Simulation summary

At the MACE-MPA-0 (machine-learned potential) level, HfNi3Zn4 (I4/mmm) (on the lattice of HfTi3Zn4) shows a lowest optical-branch frequency at the BZ center (negative for an imaginary mode) of -34.73 cm^-1. At the DFT (PBEsol) level, CoRh₂Au (I-4m2, no. 119) shows a lowest optical-branch frequency at the BZ center (negative for an imaginary mode) of 126.3 cm^-1. At the DFT (PBEsol) level, NaSrZnBi (F-43m) (on the lattice of NaSrHgBi) shows a lowest optical-branch frequency at the BZ center (negative for an imaginary mode) of 52.14 cm^-1. At the hybrid DFT (HSE06) level, LaCd2HgSi (I4mm) shows a lowest optical-branch frequency at the BZ center (negative for an imaginary mode) of 58.54 cm^-1. At the PET-OMat-S+D3(BJ) (machine-learned potential) level, boron triiodide (P6₃/m, no. 176) (8 GPa) shows a lowest optical-branch frequency at the BZ center (negative for an imaginary mode) of 41.64 cm^-1. According to B3LYP, CsIrSe₂ (P6₃/mmc, no. 194) has a lowest optical-branch frequency at the BZ center (negative for an imaginary mode) of 28.46 cm^-1. At the DFT (PBEsol) level, KNa2ZnH5 (Immm) (-1.5% biaxial strain in the (001) plane) shows a lowest optical-branch frequency at the BZ center (negative for an imaginary mode) of 86.92 cm^-1, an average high-frequency dielectric constant of 4.507 and a directionally averaged long-wavelength refractive index of 2.123. At the SevenNet-l3i5 (machine-learned potential) level, Sc₄As₃Se (Pm-3m, no. 221) shows a lowest optical-branch frequency at the BZ center (negative for an imaginary mode) of 82.22 cm^-1. According to r2SCAN+D4, ordered Cs₀.₂Rb₀.₈Cl (Immm, no. 71) has a lowest optical-branch frequency at the BZ center (negative for an imaginary mode) of 33.91 cm^-1, an average high-frequency dielectric constant of 2.275 and a directionally averaged long-wavelength refractive index of 1.508. According to SevenNet-0 (machine-learned potential), Cs₂SnI₃Br (I4mm, no. 107) has a lowest optical-branch frequency at the BZ center (negative for an imaginary mode) of -27.91 cm^-1. At the hybrid DFT (HSE06) level, ordered In₀.₂Al₀.₈P₀.₆As₀.₄ (Imm2, no. 44) (biaxially strained by -3.6% in the (001) plane) shows a lowest optical-branch frequency at the BZ center (negative for an imaginary mode) of 62.52 cm^-1. According to hybrid DFT (HSE06), SrGaH₅ (F-43m, no. 216) has a lowest optical-branch frequency at the BZ center (negative for an imaginary mode) of 87.13 cm^-1.